Simulation summary

According to DFT-PBEsol, GaNiPtHf (F-43m, no. 216) has a density of states within about 0.2 eV of the Fermi level of 0.619 states/eV per atom and a mean Fermi velocity of 4.345 10⁵ m/s.
According to DFT-PBEsol, SrPd3Au2 (P6/mmm) has a density of states within about 0.2 eV of the Fermi level of 0.585 states/eV per atom, a shear modulus (Hill average) of 50.58 GPa, a Young's modulus (Hill average) of 133.4 GPa, an elastic constant C11 of 173.7 GPa, an elastic constant C12 of 83.48 GPa and an elastic constant C13 of 88.90 GPa.
At the DFT-HSE06 level, YLaSi2 (Amm2) shows a density of states within about 0.2 eV of the Fermi level of 0.562 states/eV per atom, a mean Fermi velocity of 3.665 10⁵ m/s, a shear modulus (Hill average) of 56.46 GPa, a Young's modulus (Hill average) of 137.9 GPa, a Poisson's ratio (Hill average) of 0.221 and a longitudinal speed of sound in a polycrystal of 5.631 km/s.
According to r2SCAN+rVV10, PbSi2Ge3 (Imm2, no. 44) has a density of states within about 0.2 eV of the Fermi level of 0.037 states/eV per atom.
At the DFT-HSE06 level, Ga2La3 (I4/mmm, no. 139) (under biaxial strain of +3% in the (001) plane, other dimensions fixed) shows a density of states within about 0.2 eV of the Fermi level of 0.975 states/eV per atom.
At the DFT (LDA) level, NiRhYB2C (I-4m2, no. 119) shows a density of states within about 0.2 eV of the Fermi level of 0.210 states/eV per atom.
At the DFT-HSE06 level, Pd3Mg2As (R-3m, no. 166) shows a density of states within about 0.2 eV of the Fermi level of 0.337 states/eV per atom.
At the MGGAC level, Nb4Co3Ir (I4/mmm) (-3% uniaxial strain along [110]) shows a density of states within about 0.2 eV of the Fermi level of 0.963 states/eV per atom.